DFT results

At the PBEsol level, RbRhTe2 (space group R-3m, no. 166) shows a V/N of 28.5 Å³ per atom.
At the r²SCAN level, SnTaNbO6 (space group Cm, no. 8) (-0.5% (001) biaxial strain) shows a V/N of 14.8 Å³ per atom.
According to LDA, molybdenum diselenide (space group P42/mnm, no. 136) has a V/N of 21.0 Å³ per atom.
At the r²SCAN level, Ba2SrCa3Mg6 (space group C2/m, no. 12) shows a V/N of 35.6 Å³ per atom.
At the SCAN+rVV10 level, CaLaSe2 (space group P4/mmm, no. 123) shows a V/N of 27.2 Å³ per atom.
According to MACE-MPA-0 (machine-learned potential), BaSrPt2Ga2 (space group P-3m1, no. 164) has a V/N of 26.2 Å³ per atom.
According to HSE06, ilmenite-type MnNiO3 (-3% (0001) biaxial strain) has a V/N of 9.0 Å³ per atom.
According to r²SCAN, Mg4SSe3 (space group Pm-3m, no. 221) (under an applied pressure of 9 GPa) has a V/N of 17.7 Å³ per atom.
At the LDA level, SrMg2O3 (space group Immm, no. 71) shows a V/N of 11.7 Å³ per atom.
According to r²SCAN, Fr2Na3Cl5 (space group C2/m, no. 12) has a V/N of 31.2 Å³ per atom.
At the PBEsol level, Ga4AlInN2As4 (space group P1, no. 1) shows a V/N of 18.9 Å³ per atom.
According to r2SCAN0, Al3P2N (space group P-4m2, no. 115) has a V/N of 16.2 Å³ per atom.
According to LDA, Sc2TiMgN (space group P4/mmm, no. 123) has a V/N of 16.2 Å³ per atom.
According to HSE06+D3(BJ), V2Sn3S7Se3 (space group P3m1, no. 156) has a V/N of 20.7 Å³ per atom.
At the MACE-MPA-0 (machine-learned potential) level, Ti3Fe2Ga (space group P4/mmm, no. 123) shows a V/N of 13.8 Å³ per atom.
At the AM05 level, BaPdSe2O6 (space group C2/c, no. 15) shows a V/N of 17.1 Å³ per atom.